Simulation summary

1. Ra₃Sc₄O₉ (#166): DFT (r2SCAN) mean atoms-in-molecules (AIM) basin volume for Ra 25.6 Å3, mean atoms-in-molecules (AIM) basin volume for Sc 8.7 Å3, mean atoms-in-molecules (AIM) basin volume for O 14.0 Å3
2. Sc₂Rh (#227): DFT (r2SCAN) mean atoms-in-molecules (AIM) basin volume for Sc 13.2 Å3, mean atoms-in-molecules (AIM) basin volume for Rh 29.3 Å3
3. LaIr2GeAs (P4/nmm): DFT (r2SCAN) mean atoms-in-molecules (AIM) basin volume for La 20.2 Å3, mean atoms-in-molecules (AIM) basin volume for Ir 21.4 Å3, mean atoms-in-molecules (AIM) basin volume for Ge 15.1 Å3, mean atoms-in-molecules (AIM) basin volume for As 15.7 Å3
4. Ag₂PtF₆ (#148): r²SCAN+rVV10 mean atoms-in-molecules (AIM) basin volume for Ag 18.5 Å3, mean atoms-in-molecules (AIM) basin volume for Pt 11.9 Å3, mean atoms-in-molecules (AIM) basin volume for F 12.2 Å3